First-principles data

According to r²SCAN, a (21$\bar{3}$1) slab of beta-O$_{3}$Te has a surface formation energy of 1.32 J m-2.